Calculated properties

Calculations on an intermediate of the gas-phase ligand exchange Ti(CH3)Cl3 + AlH3 → TiHCl3 + AlH2(CH3) (singlet, with both the old and the new bonds) with PW6B95-D3(BJ)//ωB97X-D3(BJ) (remark: not checked against measurements) yield an enthalpy change from the free reactants at 298 K of -51.0 kJ/mol.
With PW6B95-D3(BJ)//ωB97X-D3(BJ), we obtain for the pre-reaction complex of the gas-phase reaction Si(OCH3)3(CH2CH2CH3) + Si(OH)(CH3)(OSiH3)2 → Si(CH3)(OSiH3)2(OSi(OCH3)2(CH2CH2CH3)) + CH3OH (singlet; second reactant: a molecular model of a silanol beside a methyl; surface modeled: a low-k organosilicate) (remark: not checked against measurements) an enthalpy change from the free reactants at 298 K of -50.7 kJ/mol.
With r2SCAN-D4//ωB97X-D3(BJ), we obtain for the reactant complex of the gas-phase protolysis Ir(Me-amd)(CO)2 + N2H4 → Ir(NH2NH)(CO)2 + HMe-amd (singlet; HMe-amd: N,N'-dimethylacetamidine, Me-amd: N,N'-dimethylacetamidinate) (remark: not checked against measurements) an enthalpy change from the free reactants at 298 K of -26.5 kJ/mol.
Calculations on the reactant complex of the gas-phase reaction HfCp2Cl2 + B(OH)(OSiH3)2 → Hf(OB(OSiH3)2)CpCl2 + CpH (singlet; second reactant: a molecular model of boron's hydroxyl; surface modeled: silica) with r2SCAN-D4//ωB97X-D3(BJ) (remark: not checked against measurements) yield an enthalpy change from the free reactants at 298 K of -29.4 kJ/mol.
Calculations on the reactant complex for gas-phase oxidative addition of SiH4 to MoI4 to give MoH(SiH3)I4 (triplet) with PBE0-D3(BJ)//ωB97X-D3(BJ) (remark: not checked against measurements) yield an enthalpy change from the free reactants at 298 K of -6.9 kJ/mol.
Calculations on the reactant complex (RC) for the ligand-exchange reaction TiF4 + Al(CH3)2Cl → TiClF3 + Al(CH3)2F in the gas phase (singlet) with ωB97M-V//ωB97X-D3(BJ) (remark: not checked against measurements) yield an enthalpy change from the free reactants at 298 K of -48.9 kJ/mol.
With PW6B95-D3(BJ)//ωB97X-D3(BJ), we obtain for the post-reaction complex of the ligand exchange MoCl5 + AlH(CH3)2 → MoHCl4 + Al(CH3)2Cl in the gas phase (doublet) (remark: not checked against measurements) an enthalpy change from the free reactants at 298 K of -196.1 kJ/mol.
Calculations on the reactant complex (RC) for the ligand-exchange reaction Pt(CH3)2(CO)2 + AlCl3 → Pt(CH3)Cl(CO)2 + Al(CH3)Cl2 in the gas phase (singlet) with r2SCAN-D4//ωB97X-D3(BJ) (remark: not checked against measurements) yield an enthalpy change from the free reactants at 298 K of -66.3 kJ/mol.